Computed values

When Ba3In2O5F2 (I4/mmm) is calculated with PBEsol, the elastic constant C33 is 129.8 GPa, the elastic constant C44 is 30.35 GPa, the Poisson's ratio (Hill average) is 0.330, the longitudinal speed of sound in a polycrystal is 4.777 km/s, the transverse speed of sound in a polycrystal is 2.406 km/s and the elastic Debye temperature is 315.8 K.
We ran PBE on FeCo3 (Pmm2, orthorhombic) (-3% (010) biaxial strain, out-of-plane dimension fixed) and found that its calculated band gap is 0.0 eV.
When a two-dimensional structure of InS (under an in-plane biaxial strain of -1.5%) is calculated with PET-OMat-S (machine-learned potential) (remark: without LO-TO splitting), the highest zone-center phonon is 284 cm-1.
When CsSnCl2Br (P4/mmm, tetragonal) (+3% equibiaxial strain in (001)) is calculated with PET-OMAD-S (machine-learned potential), the energy relative to the unstrained cell is 11.14 meV/atom and the mean in-plane stress, positive in tension is 1.579 GPa.